DFT results

amorphous SiO2 with 4.1 OH per nm², C atom (in a molecule with no bond to the surface; bonded to 3 H and Si; one of 3 alike) of intact adsorbed SiMe3(OH), coverage 0.69 per nm² by r2SCAN ΔSCF on r2SCAN+rVV10 geometries (remark: not checked against measurements; one small patch, and a learned potential made the glass; the surface is metastable, as it has a lower form) → core-level C 1s binding-energy shift (relative to C bonded to 3 H and Si in gaseous SiMe3(OH)) -0.44 eV, initial-state part of the C 1s shift (relative to C bonded to 3 H and Si in gaseous SiMe3(OH)) 0.24 eV, final-state (screening) part of the C 1s shift (relative to C bonded to 3 H and Si in gaseous SiMe3(OH)) -0.68 eV
amorphous HfO2 with 6.7 OH per nm², C atom (in C4H10AlO; bonded to 3 H and C; one of 2 alike) of the adsorbed product of the step O-H* + AlMe2(OiPr) → O-AlMe(OiPr)* + CH4, coverage 0.84 per nm² by PBEsol ΔSCF on r2SCAN+rVV10 geometries (remark: not checked against measurements; one small patch, and a learned potential made the glass; the product may have lower forms) → core-level C 1s binding-energy shift (relative to C bonded to 3 H and C in gaseous AlMe2(OiPr)) -0.68 eV